Calculated properties

[SCAN] beta-silicon nitride, +1.5% biaxial strain in the (11-20) plane: average electron effective mass = 0.49 m_0 [observed: Si3N4 (amorphous): electron mass = 0.5 m_e (film, approximate value)]
[PBE] HfTiSe4 (Pc) (remark: doubtful): average electron effective mass = 1.67 m_0
[r²SCAN+D3(BJ)] titanium dioxide (TiO2) (P6222): average electron effective mass = 1.21 m_0 [observed: TiO2 (anatase, I41/amd): electron mass = 1 m_e (smallest effective mass, slightly oxygen-deficient)]
[PBE] MgCdZn4O6 (P2/m), +1.6% biaxial strain in the (001) plane, other dimensions held: average electron effective mass = 0.16 m_0